Q: What does r2SCAN+rVV10 give for K7Hg4TlTe4 (space group P-43m) (remark: with spin-orbit coupling)?
A: The E<sub>compound</sub> − E<sub>competing</sub> phases is 31 meV atom⁻¹.

Q: What does the study of a defect (r2SCAN+rVV10, against HSE06's band edges) give for the H<sub>i</sub> defect in cubic tin monoselenide (space group P2<sub>1</sub>3, No. 198)?
A: The formation energy of the defect with the Fermi level at mid-gap, under growth conditions that favour it is 1.53 eV.

Task: estimate the r2SCAN+U result for an orthorhombic CoVO<sub>4</sub>(011) slab (space group Cmcm, No. 63) (on: anion).
Answer: H adsorption energy at an anion site -1.71 eV

Task: estimate the DFT-r2SCAN result for tetragonal AgAlSiTe<sub>4</sub> (space group I-4, No. 82).
Answer: electronic contribution to the dielectric constant from r2SCAN 7.98

Task: estimate the HSEsol result for triclinic Ag<sub>15</sub>Cd<sub>8</sub>ZnGe<sub>7</sub>BSe<sub>32</sub> (space group P1, No. 1).
Answer: ΔE<sub>f</sub> -0.4 eV/atom

Q: What does r2SCAN+U give for LaMn₂AuTe₂O₁₂ (space group C2/c)?
A: The ΔE<sub>f</sub> is -1.7 eV/atom.

Q: What does DFT-r2SCAN give for the (100) surface of A15 Nb3Ge (space group Pm-3n)?
A: The E<sub>vac</sub> − E<sub>F</sub> is 3.8 eV.

Task: estimate the DFT-r2SCAN result for orthorhombic BaSc<sub>8</sub>Sn<sub>2</sub>Te<sub>8</sub> (space group Pmma, No. 51).
Answer: volume per atom 29 Å³ per atom

Q: What does RPBE give for a trigonal Ti<sub>2</sub>ReNi<sub>2</sub>Ga(11-20) slab (space group P-3m1, No. 164)?
A: The ΔE<sub>ads</sub> of undissociated CO at the RPBE level is -1.81 eV.

Q: What does DFT-PBEsol give for NaSr2Zr2Zn8 (space group R3m)?
A: The modulus of rigidity is 23 GPa and the E-modulus is 58 GPa.

Task: estimate the DFT-r2SCAN result for triclinic MoSn<sub>16</sub>Ge<sub>15</sub>Si<sub>31</sub>As (space group P1, No. 1).
Answer: modulus of rigidity 45 GPa and E-modulus 112 GPa

In experiments on ReSi2 (MoSi2 type (C11b), I4/mmm), the density is 10.7 g/cm³ (X-ray density).
Q: What does DFT-r2SCAN give for MoSi2-type rhenium disilicide (no spin)?
A: The mass density is 10.28 g cm⁻³, the cohesive energy E<sub>c</sub> is 5.78 eV/atom and the electronic density of states at the Fermi level N(E<sub>F</sub>) is 0.398 per eV per atom.